{"compound": "LaYAl₂O₆", "space_group": "Imm2", "method": "MACE-MPA-0 (machine-learned potential)", "formation energy from the elements [eV atom⁻¹]": -3.44}
{"compound": "TiTaW2", "space_group": "F-43m", "method": "r²SCAN+SOC", "formation energy from the elements [eV atom⁻¹]": -0.01}